Simulation summary

According to PET-MAD-S 1.6 (machine-learned potential), orthorhombic GeSiCSn (I212121) has a V/N of 17.9 Å^3/atom.